According to hybrid DFT (HSE06), GaAlPAs (Pmm2) (under biaxial strain of -2% in the (001) plane) has a calculated smallest direct gap of 2.212 eV.